TiN(111), with a full layer of NH in the places of the next N, surface Ti atom (bonded to 3 N, and to 3 O of the adsorbate; 1.0 Å above the adsorbate-free surface's top heavy atom) beside intact adsorbed O3, coverage 1.08 per nm² by PBEsol ΔSCF on r²SCAN+rVV10 geometries (remark: its lab check passed, but had no case like this; an idealized termination; its calibration, in a metal, may not carry over; at best metastable, as a reacted form is lower; a bond of the surface opens) => binding energy of the Ti 2p3/2 photoemission line (zero at the Fermi level, calibrated using one measured line) 455.61 eV
hydroxylated (001) surface of anatase TiO2 with 4.7 terminal OH groups per nm², surface Ti atom (bonded to 6 O; 1.4 Å below the adsorbate-free surface's top heavy atom) beside intact adsorbed Si(nPr)(OMe)3, coverage = 0.78/nm2 by HSE06 ΔSCF on r²SCAN+rVV10 geometries (remark: its lab check passed, but had no case like this; the real surface's full reconstruction is left out; its calibration, in a metal, may not carry over; less sure for a transition metal in a compound) => Ti 2p3/2 BE (vs. E_vac of the adsorbate-free surface, one-point calibration to experiment) 463.59 eV
Ir(111)-(2×2) with 0.25 ML of O in fcc sites, Ti atom (bonded to 4 F, and to O of the surface) of intact adsorbed TiF4, coverage = 0.98/nm2 by PBEsol ΔSCF on r²SCAN+rVV10 geometries (remark: its lab check passed, but had no case like this; partly dissociated, with a bond stretched by over 18%; its calibration, in a metal, may not carry over; a bond of the surface opens; less sure for a transition metal in a compound) => binding energy of the Ti 2p3/2 photoemission line (zero at the Fermi level, calibrated using one measured line) 456.04 eV
clean monoclinic ZrO2(-111) surface, Ti atom (in C9H21O3Ti; bonded to 3 O, and to 2 O of the surface) of reacted Ti(OiPr)4 (split into C9H21O3Ti (on O and Zr) and C3H7O (on Zr)), coverage = 0.56/nm2 by HSE06 ΔSCF on r²SCAN+rVV10 geometries (remark: its lab check passed, but had no case like this; its calibration, in a metal, may not carry over; other products may be lower; less sure, as electrons probably drifted into a level that the hole pulls down; less sure for a transition metal in a compound) => Ti 2p3/2 BE (vs. E_vac of the adsorbate-free surface, one-point calibration to experiment) 462.87 eV
monoclinic HfO2(001) sandwiched between TiN(111) electrodes, Ti atom (bonded to 3 N at 2.01 to 2.10 Å and 2 O at 2.02 to 2.19 Å; 2.0 Å from the defect's centre; in the electrode's outer plane) at an O vacancy (0.9 Å outside the electrode's outer plane) in a stack by r²SCAN ΔSCF (remark: atoms' shifts narrowly missed their lab check; one small model of the interface) => Ti 2p3/2 CEBE (zero at EF, scale calibrated to one measured line) 454.70 eV, shift in the titanium 2p binding energy from its average in the interior of the electrode in the structure without the defect -0.51 eV
pristine C54 TiSi2(001), surface Ti atom (bonded to 8 Si, and to S of the adsorbate; 0.1 Å below the adsorbate-free surface's top heavy atom) beside adsorbed atomic S, coverage = 0.64/nm2 by r²SCAN ΔSCF on r²SCAN+rVV10 geometries (remark: its lab check passed, but had no case like this; the thin slab distorts; the surface is metastable, as it has a lower form; its calibration, in a metal, may not carry over) => binding energy of the Ti 2p3/2 photoemission line (zero at the Fermi level, calibrated using one measured line) 453.77 eV
orthorhombic Hf0.5Zr0.5O2 between TiN(111) electrodes with 5.6 more O per nm², Ti atom (bonded to 1 O at 1.92 Å and 4 N at 2.00 to 2.29 Å; bonded to the added N; in the electrode's outer plane that the polarization points away from) at interstitial N (1.4 Å outside the electrode's outer plane that the polarization points away from) in a stack by r²SCAN ΔSCF (remark: atoms' shifts narrowly missed their lab check; one small model of the interface; the oxide has a head-to-head domain wall; includes a wider rearrangement of the stack; atoms move off their sites) => Ti 2p3/2 CEBE (zero at EF, scale calibrated to one measured line) 454.98 eV, shift in the titanium 2p binding energy from its average in the interior of the electrode in the structure without the defect -0.18 eV